Q: What does r²SCAN+rVV10 give for the reaction GeCl2(g) → GeCl2* (addition to dangling bonds; the Ge atom bridges the two sites) at the two atoms of the upper terrace's last dimer (bare Si and bare Si) on otherwise H-covered Si(001)-2×1 with rebonded SB steps (4.73 nm² cell)?
A: The distance between Ge and Si at the transition state, the shorter of two bonds the reaction forms is 2.51 Å, the distance between Ge and Si at the transition state, the longer of two bonds the reaction forms is 3.22 Å and the lower bound on the imaginary vibrational wavenumber of the transition state is 55 cm^-1.

Task: estimate the r²SCAN+rVV10 result for the reaction GeH4(g) → GeH3* + H* (dissociative adsorption) at the two atoms of one dimer (bare Si and bare Si) on clean silicon-terminated germanium (001) surface, 2×1 (2.56 nm² surface cell).
Answer: R(Ge-Si) in the transition-state geometry, new bond 2.99 Å, R(H-Si) in the transition-state geometry, new bond 1.60 Å, TS bond length of the Ge–H bond that is cleaved 1.80 Å and lower bound on the imaginary vibrational wavenumber of the transition state 215 cm^-1

Q: What does r²SCAN+rVV10 give for the reaction GeH4(g) → GeH3* + H* (dissociative adsorption) at the two atoms of one dimer (bare Si and bare Si) on clean Si(001)-2×1, with one Sb atom in the nearest like top site that isn't bonded to the site (2.36 nm² cell)?
A: The R(Ge-Si) in the transition-state geometry, new bond is 2.98 Å, the R(H-Si) in the transition-state geometry, new bond is 1.60 Å, the TS bond length of the Ge–H bond that is cleaved is 1.81 Å and the lower bound on the imaginary vibrational wavenumber of the transition state is 230 cm^-1.

Q: What does r²SCAN+rVV10 give for the reaction Ge2H6(g) → GeH3* + GeH3* (dissociative adsorption) at the two atoms of one dimer (bare Si and bare Si) on hydrogen-covered Si(001)-(2×1) surface, apart from the reaction site, with one gallium atom directly underneath that site (2.36 nm² surface cell)?
A: The distance between Ge and Si at the transition state, the shorter of two bonds the reaction forms is 2.64 Å, the distance between Ge and Si at the transition state, the longer of two bonds the reaction forms is 3.01 Å, the TS bond length of the Ge–Ge bond that is cleaved is 2.56 Å and the lower bound on the imaginary vibrational wavenumber of the transition state is 183 cm^-1.

Task: estimate the r²SCAN+rVV10 result for the reaction Ge2H6(g) + H* → GeH3* + GeH4(g) (exchange with a surface group; the two bonds swap partners) at a surface Si atom on Si(001)-2x1:H containing one P atom in the subsurface position right below the reaction site (2.36 nm² surface cell) (remark: its electronic state is in doubt).
Answer: R(Ge-Si) in the transition-state geometry, new bond 3.78 Å, R(Ge-H) in the transition-state geometry, new bond 1.67 Å, TS bond length of the Ge–Ge bond that is cleaved 2.81 Å, TS bond length of the Si–H bond that is cleaved 2.08 Å and lower bound on the imaginary vibrational wavenumber of the transition state 326 cm^-1